Calculations on InAlP<sub>2</sub>, P-4m2 phase, with 1.56% of P replaced by Se (3.4 × 10^20 cm^-3) (atomically ordered alloy, neutral dopants on a regular lattice, r2SCAN cell of the dopant-free crystal, SOC off) with LAK on r²SCAN geometries (remark: the same calculation in HSE06 missed its lab check; the sampled k-points may miss some valleys) yield an optical mass of the pristine host at the same free-electron density with compensating jellium of 0.453 m0 and a bare plasma frequency ω<sub>p</sub> of the dopant-free host with equally many electrons in jellium of 1.02 eV.
With DLPNO-CCSD(T)/CBS//B3LYP-D4 plus ωB97M-V/SMD solvation, we obtain for the aqueous oxidation of the Si-H bond of SiH(NH<sub>2</sub>)<sub>2</sub>-H (a cluster model of H-rich nitride or polysilazane) by H<sub>2</sub>O<sub>2</sub> (3 additional explicit water molecules, 1 M etchant, stepwise oxidation) (remark: this method missed its lab check; the change with temperature is unreliable) a common logarithm of the transition-state theory (TST) rate per bond per second in 1 molar etchant at 80 °C of -0.1.
With r²SCAN ΔSCF on r²SCAN+rVV10 geometries, we obtain for a surface Hf atom (bonded to 6 O, and to Cl of the adsorbate; 1.3 Å below the adsorbate-free surface's top heavy atom; one of 4 alike) beside the adsorbed product of the step ZrCl4 → ZrCl3* + Cl* on clean m-HfO<sub>2</sub>(-111) (at a coverage of 0.76/nm²) (remark: its lab check passed, but had no case like this; the product may have lower forms; less sure for a transition metal in a compound) a XPS chemical shift of Hf 4f7/2 from the substrate component of 0.17 eV, an initial-state term of ΔE<sub>B</sub>(Hf 4f7/2) relative to the substrate line of 0.16 eV and a final-state term of ΔE<sub>B</sub>(Hf 4f7/2) relative to the substrate peak of 0.01 eV.
With B3LYP-D4/C-PCM with 12 explicit outer waters, we obtain for [Ba(C<sub>10</sub>H<sub>12</sub>N<sub>2</sub>O<sub>8</sub>)(H<sub>2</sub>O)<sub>2</sub>]²⁻ in aqueous solution (roughly dodecahedral, singlet, ligand bound by 2 amine N and 4 carboxyl O; ligand, in any protonation state: ethylenediaminetetraacetate) an average bond distance between Ba and the carboxyl O of the ligand of 2.732 Å, a ⟨r(Ba–N_amine)⟩ of 2.946 Å, a mean barium–oxygen distance for inner-sphere water ligands of 2.886 Å, a no. of H-bonds donated to outer H₂O of 3 and a number of H-bonds accepted from outer-shell waters of 12.
With DD-PBE0 on HSE06 geometries, we obtain for a vacancy–silicon defect pair (V<sub>B</sub>–Si<sub>B</sub>) in boron nitride (space group F-43m, no. 216) (charge -1, spin 1/2, about Cs symmetry, nucleus: B with 4 N at 1.52 to 1.58 Å, 1.52 Å from the atom with the most spin, mean of 2 alike) a ¹¹B Fermi contact term A<sub>iso</sub> of -20.0 MHz, a dipolar hyperfine coupling T of ¹¹B (A∥ = a<sub>iso</sub> + 2T) of 3.06 MHz, a C<sub>Q</sub>(¹¹B) of 0.42 MHz and an integrated spin magnetization in the atom's Voronoi volume of -0.007 electrons.
With r²SCAN+rVV10 on rescaled r²SCAN geometries, we obtain for interstitial I in TaN (space group P-62m) (most stable site, I taken from I2 gas) (remark: not checked against measurements; the small cell strains the interstitial, raising its energy) a solution energy E<sub>sol</sub> excluding zero-point energy of 12.65 eV and a ZPE-corrected solution energy (ZPE from r2SCAN) of 12.69 eV.
With DFT-r2SCAN, we obtain for a substitutional iridium impurity at the hafnium site in hafnium nitride (space group Fm-3m, no. 225) a net Bader charge of iridium of -0.27 e, a μ(Ir) of 0 μ_B, a defect relaxation volume of 6.1 Å³, a shortest Ir-N interatomic distance of 2.03 Å and a shortest Ir-Hf interatomic distance of 2.52 Å.
With DFT-r2SCAN, we obtain for an In atom (bonded to 5 O; 3.18 Å from the defect) at interstitial H (charge -1; as H on metal; nearest metals Ga at 1.7 Å, In at 1.9 Å, Ga at 3.0 Å, In at 3.2 Å and In at 3.4 Å) in amorphous InGaO_x (In/Ga = 2/1) (remark: such values missed their lab check, which had only other elements; a learned potential made the glass; the structure isn't a minimum in HSE06; usually not the lowest form at this charge) a ¹¹⁵In NMR quadrupolar coupling parameter C_Q of -258 MHz and an electric field gradient asymmetry parameter of 0.48.
Calculations on a Ga atom (with a share of the trapped electrons; neighbours O at 1.88, 1.94, 2.11 and 2.24 Å; nearest metal Ga at 2.46 Å; 1.87 Å from the defect) at an O vacancy (charge 0; the missing O was bonded to 3 Ga; nearest metals Ga at 1.5 Å, Ga at 1.9 Å, Ga at 2.2 Å, Ga at 3.1 Å and Zn at 3.4 Å) in amorphous GaZnO_x (Ga/Zn = 2/1) with DFT-r2SCAN (remark: a learned potential made the glass; includes a lasting rearrangement of the glass) yield an excess s-electron population in the atomic sphere over that of the same atom in the absence of the defect of 0.09.
Calculations on an In atom (bonded to 4 O and 1 H; to 5 O without the defect; 1.88 Å from the defect) at an O vacancy holding one H (charge -1; as H on metal; the missing O was bonded to 2 In and 1 Ga; nearest metals Ga at 1.6 Å, In at 1.7 Å, In at 2.4 Å, Zn at 3.3 Å and Zn at 3.7 Å) in amorphous InGaZnO_x (In/Ga/Zn molar ratio 5/1/6) with LAK on r²SCAN geometries (remark: such values missed their lab check, which had only other elements; a learned potential made the glass; it may ionize in a larger cell; metals trap two of the electrons, and in HSE06 such forms are almost never as stable as charge +1) yield a ¹¹⁵In NMR quadrupolar coupling parameter C_Q of 250 MHz.
With r²SCAN molecular dynamics, we obtain for the recoil ejection of GeF from the surface of initially clean asymmetric-dimer Ge(100)-p(2×2) with F added to a coverage of 6.3 × 10¹⁴ atoms/cm² (single trajectory, recoil energy 6.209 eV, whole GeF group kicked along the outward surface normal, 3 Ge–Ge bonds to the surface, group's Ge atom 1.64 Å below the topmost atom, 1.28 nm² cell, 0 K) an outward z-displacement of GeF at time 155.4 fs of 3.52 Å and an outward z-displacement of GeF at time 191.36 fs of 4.03 Å.
With DFT-PBEsol, we obtain for Hf on Al's site in alpha-Al2O3 (space group R-3c) (charge -1) a smallest eigenvalue of the on-site force-constant matrix of Hf of 26.8 eV/Å², an intermediate principal value of the onsite force-constant tensor Φ<sub>ii</sub> of the hafnium atom of 33.8 eV/Å² and a maximum principal value of the onsite force-constant tensor Φ<sub>ii</sub> of the hafnium atom of 33.8 eV/Å².
With DFT-r2SCAN, we obtain for a copper–boron defect pair (Cu<sub>Ga</sub>–B<sub>Ga</sub>) in zinc-blende gallium arsenide (space group F-43m, no. 216) (charge -2, Cs symmetry, local vibrational mode: the 2nd highest of 3) a ¹¹B→¹⁰B isotope shift of the harmonic frequency for the defect's B atom of 21.7 1/cm.
Calculations on a bilayer of GaSe-type Ga2SSe (S-Ga-Ga-Se from the bottom) on ZrS2 in AbC CbbC stacking (sites lettered from the bottom, anions in capitals, strained to a common lattice) with optB86b-vdW (remark: not checked against measurements; sensitive to the choice of valence shells) yield an energy relative to AbC AccA stacking of 70.41 meV per unit cell and a vertical separation between the closest atomic planes of neighboring layers of 3.580 Å.
With HSE06+D3(BJ), we obtain for the W_Hf defect near the amorphous HfO<sub>2</sub>/1L WS<sub>2</sub> interface (within a-HfO<sub>2</sub>, 2.3 Å beyond interface 1, first shell of 6 O) (remark: one site in one model; one charge is only metastable; not converged with the cell's size; this method missed its lab check; includes rebonding) a vertical trap level above E<sub>V</sub> of monolayer WS<sub>2</sub> for charge +1 to +2 of 0.56 eV, a lattice relaxation energy following the vertical +1 → +2 transition of 1.85 eV and a mass-weighted structural difference between the equilibrium geometries in charge states +2 and +1 of 33.2 amu^½ Å.
With DFT-r2SCAN, we obtain for an O vacancy holding one H in amorphous In2O3 (in cells of 150 atoms) (mean over sites, Fermi level at the conduction band minimum, against ½O2 and ½H2) (remark: a learned potential made the glass; not checked against measurements; some of its traps are shallow in r2SCAN, and may ionise in a larger cell) a formation energy in charge state -1 of 5.41 eV.
Calculations on interstitial H atom in the vicinity of the a-Y<sub>2</sub>O<sub>3</sub>/a-SiO<sub>2</sub> interface (3.8 Å from interface 1 in a-Y<sub>2</sub>O<sub>3</sub>, bonded to 1 O for q = +2 and to 3 Y for q = -1) with DFT-r2SCAN (remark: one site in one model; shallow levels aren't counted; includes a wider rearrangement of the stack; a charge may be bound only by the small cell; its depth differs with its charge) yield an equilibrium charge state for E<sub>F</sub> = E<sub>VBM</sub> of a-Y<sub>2</sub>O<sub>3</sub> of 2 e and an equilibrium charge state at E<sub>F</sub> = E<sub>C</sub> in a-Y<sub>2</sub>O<sub>3</sub> of -1 e.
With PBE0-D3(BJ)/SMD//B3LYP-D4 with no outer waters, we obtain for the aqueous conversion of [Ca(C3H2O4)(OH)(H2O)5]⁻ (capped trigonal prismatic, singlet, ligand bound by 1 carboxyl O) to [Ca(C3H2O4)(OH)(H2O)4]⁻ (octahedral, singlet, ligand bound by 1 carboxyl O) (balanced by liquid water; ligand, in any protonation state: malonate) (remark: not checked against measurements) a ΔG⦵ at 25 °C of -4.5 kJ mol⁻¹.
With LC-ωPBE-D3(BJ)/SMD//B3LYP-D4 with no outer waters, we obtain for the aqueous equilibrium [Y(C3H2O4)(H2O)5]⁺ + C3H2O4²⁻ ⇌ [Y(C3H2O4)2(H2O)5]⁻ (ligand, in any protonation state: malonate) (remark: the same calculation in ωB97M-V/SMD missed its lab check; the method's mean absolute error on like measurements is 10.4 log units) a lg K for complex formation at 25 °C of 7.5.
With RPBE on rescaled rev-vdW-DF2 geometries, we obtain for H at a subsurface interstitial site of Al-terminated Al<sub>3</sub>Ti(110) (1.4 hydrogen atoms per nm², in the most stable of the sites lying 2.15 to 5 Å under the surface) (remark: the same calculation in rev-vdW-DF2 missed its lab check on pure metals) a hydrogen absorption energy E<sub>abs</sub> referenced to gas-phase 1/2 H<sub>2</sub> (negative values are exothermic) of 0.25 eV and a ΔE relative to on-surface H of 0.25 eV.
With B3LYP-D4/C-PCM with 12 explicit outer waters, we obtain for aqueous [V(SO4)(H2O)5]⁺ (octahedral, triplet, ligand bound by 1 sulfuryl O; ligand, in any protonation state: sulfate) a mean V–ligand bond length via the sulfuryl O donors of 1.965 Å, a mean vanadium–oxygen distance for inner-sphere water ligands of 2.035 Å, a no. of H-bonds donated to outer H₂O of 8 and a number of H-bonds accepted from outer-shell waters of 5.
Calculations on the surface reaction Mo(NH<sub>2</sub>)I<sub>4</sub>(ads) → Mo(NH<sub>2</sub>)I<sub>3</sub>(ads) + I(ads) on the Mo/N-terminated (001) plane of β-Mo<sub>2</sub>N with optB88-vdW//rev-vdW-DF2 (remark: the same calculation in rev-vdW-DF2 missed its lab check; close to its periodic image, so may depend on the cell's size; no saddle, as the path falls straight to the products) yield an activation energy along the proposed path, from the adsorbed reactant of 0.07 eV.
Calculations on a substitutional scandium impurity at the silicon site in titanium disilicide (space group Cmcm, no. 63) (most stable of the symmetry-inequivalent sites) with DFT-r2SCAN yield a net Bader charge of scandium of 1.22 e, a μ(Sc) of 0 μ_B, a defect relaxation volume of 11.5 Å³, a shortest Sc-Si interatomic distance of 2.66 Å and a shortest Sc-Ti interatomic distance of 2.70 Å.
With HISS, we obtain for Sc on Ga's site next to interstitial N in wurtzite GaN (space group P63mc) (net spin 1 μB at charge +2 and 2 μB at charge +1) (remark: such values missed their lab check) a vertical photoluminescence energy for electron capture at charge +2 of 1.55 eV and a vertical optical ionization energy, hole to the valence band, initial charge state +2 of 2.51 eV.
With PBE0-D3(BJ)/SMD//B3LYP-D4, we obtain for the aqueous cleavage of the Si-Si bond of SiF3-SiH2CH3 (a cluster model of carbon-doped silicon) by HF (3 additional explicit H₂O, etchant at 1 mol L⁻¹, associative reaction path) (remark: this method missed its lab check; the change with temperature is unreliable) a common logarithm of the transition-state theory (TST) rate per bond per second in 1 molar etchant at 80 °C of -6.7.
Calculations on the gas-phase dissociation Cu(acac)(py) → Cu(acac) + pyridine (acac: acetylacetonato, py: pyridine) with PBE0-D3(BJ)//ωB97X-D3(BJ) (remark: not checked against measurements) yield a BDE at 0 K of 1.36 eV.
With DFT-r2SCAN, we obtain for N on P's site next to interstitial H in zinc-blende GaP (space group F-43m) (charge -1) an avg. Bader charge (2 Ga sites, 1.5 Å from defect center) of 1.04 e, an avg. Bader charge (2 Ga sites, 2.9 Å from defect center) of 0.99 e, an avg. Bader charge (4 P sites, 3.2 Å from defect center) of -0.79 e, an avg. Bader charge (2 Ga sites, 3.6 Å from defect center) of 0.81 e, an avg. Bader charge (2 P sites, 3.8 Å from defect center) of -0.80 e and a QTAIM charge of a single P atom 4.3 Å away from the defect centre of -0.80 e.
Calculations on In-on-Hf substitutional defect near the amorphous HfO<sub>2</sub>/amorphous InGa<sub>3</sub>Zn<sub>2</sub>O<sub>8</sub> heterointerface (a-HfO<sub>2</sub>, 0.4 Å from interface 1, 6-fold O-coordinated site, E<sub>F</sub> = VBM of a-InGa<sub>3</sub>Zn<sub>2</sub>O<sub>8</sub>, μ referenced to tetragonal In and hcp Hf) with DFT-HSE06 (remark: one site in one model; not converged with the cell's size; a hybrid's energy for a metal is a doubtful reference; not checked against measurements) yield a defect formation energy in charge state +1 of 5.47 eV.
With CCSD(T) with measured sublimation enthalpies and rev-vdW-DF2's formation energy of the solid, we obtain for the reaction 5 MoH2Cp2(g) + 3 SiHCl3(g) + 3 H2(g) → Mo5Si3(s) + 10 CpH(g) + 9 HCl(g) a Δ<sub>r</sub>H(298 K) of 3.00 eV.
Calculations on the band of the symmetric Ir-C stretch of CH bonded to two C and Ir (mixed with the skeletal bend at CH bonded to two C and Ir; one mode per cell) at the reacting site after the step O-H* + Ir(EtCp)(cod) → O-Ir(cod)* + EtCpH (cod = 1,5-cyclooctadiene) on α-cristobalite SiO<sub>2</sub>(101) slab bearing 4.9 single silanols (≡Si-OH) per square nanometer of surface (in-plane cell area of 1.6 nm²) with DFT-PBEsol (remark: another conformer than in r2SCAN+rVV10; the product may have lower forms) yield a bond length averaged over the stretching bonds of 2.072 Å.
With one-shot HSE06 on r²SCAN+rVV10 orbitals and geometries, we obtain for a slab model of the antipolar orthorhombic Pbca HfO<sub>2</sub> (001) surface (free-standing, 6 cation layers) (a × b × c = 10.0 × 5.2 × 5.0 Å for indexing, unterminated, 1 Si_Hf in a 52 Å² surface cell, dopants in the sub-surface cation layer) (remark: not checked against measurements; includes a lasting rearrangement of the host) a Si incorporation energy with uptake of α-cristobalite SiO2 and release of monoclinic HfO<sub>2</sub> of 0.891 eV per Si.
Calculations on a titanium–carbon defect pair (Ti<sub>Si</sub>–C<sub>Si</sub>) in beta-silicon nitride (charge -1, spin 1/2, about Cs symmetry, nucleus: Si with 4 N at 1.67 to 1.75 Å, 3.01 Å from the atom with the most spin, mean of 2 alike) with DD-PBE0 on HSE06 geometries (remark: the isotropic part lacks core polarization) yield a ²⁹Si Fermi contact term of -17.6 MHz and an axial spin-dipolar term b of the ²⁹Si A-tensor (A∥ = a<sub>iso</sub> + 2b) of -1.40 MHz.